Computed values

Y10Ge3Si3 (space group No. 189) by PBE => lattice constant a 8.477 Å, lattice constant c 6.400 Å
MoP2 (molybdenum diphosphide) (space group No. 194), point defect Ta(Mo), 1 in every 8 substituted by PBE => lattice constant a 3.371 Å, lattice constant c 10.18 Å, mean distance from the doped site to its 6 nearest neighbours 2.467 Å, change in volume per atom 0.790 %
GeSi3O8 (space group No. 5) by PBEsol => lattice constant a 7.096 Å, lattice constant b 7.090 Å, lattice constant c 6.990 Å
AlB2P2As (space group Cm), under +3% of biaxial strain in the (10-10) plane (on the ordered crystal's own axes) by PBEsol => lattice constant a 5.680 Å, lattice constant b 3.445 Å, lattice constant c 9.250 Å
InSc4N5 (space group No. 87) by PBEsol => lattice constant a 7.140 Å, lattice constant c 4.501 Å, density 5.278 g/cm³, mean distance to the nearest neighbour 2.192 Å, mean distance from In to its 6 nearest neighbours 2.310 Å
SnSiO4 (space group P2), Sb substituting for Sn (site 2 of 2), 1 in 6 by PBE => lattice constant a 5.864 Å, lattice constant b 5.102 Å, lattice constant c 9.571 Å, mean distance from the doped site to its 4 nearest neighbours 1.964 Å, change in volume per atom 0.120 %
K2PdCl4 (potassium chloropalladite) (space group No. 123), point defect Sr(K), +0.75% biaxial strain in the (001) plane, 1/8 doping by PBEsol => lattice constant a 7.037 Å, lattice constant c 4.007 Å, mean distance from the doped site to its 8 nearest neighbours 3.025 Å, change in volume per atom -1.683 %
Mn4N (space group Pm-3m), O substituting for N, 25% O by PBEsol (remark: doubtful) => lattice constant a 3.689 Å, mean distance from the doped site to its 6 nearest neighbours 1.857 Å, change in volume per atom 0.287 %
InBP2 (space group No. 160), point defect Se(P) (4-fold site), 1 in every 14 substituted by PBE => lattice constant a 3.665 Å, lattice constant c 19.19 Å, mean distance from the doped site to its nearest neighbour 2.085 Å, change in volume per atom 0.408 %
BiNaF2Cl2 (space group No. 99) by PBE => lattice constant a 4.025 Å, lattice constant c 6.788 Å
Ge4Si3 (space group No. 8), point defect Ga(Ge) (site 4 of 8), 1 in every 24 substituted by PBE => lattice constant a 6.910 Å, lattice constant b 3.989 Å, lattice constant c 22.83 Å, mean distance from the doped site to its 4 nearest neighbours 2.446 Å, change in volume per atom 0.129 %
WNbS3Te (space group No. 156), biaxially strained by +0.8% in the ordered crystal's own (0001) plane by rev-vdW-DF2 => lattice constant a 3.338 Å, lattice constant c 12.54 Å